DFT results

When undoped CuAl0.5Ga0.5Se2 (alloy) is measured, the band gap is 2.21 eV (single crystal, 10 K, from A exciton series, wavelength-modulated reflectivity). We ran DFT-LDA on a neutral Cu vacancy defect (site 1 of 2) in AlGaCu₂Se₄ [I4̄] (40-site supercell) and found that its calculated widest gap in the density of states around E_F is 0.607 eV and its calculated E_LUMO − E_HOMO is 0.000 eV.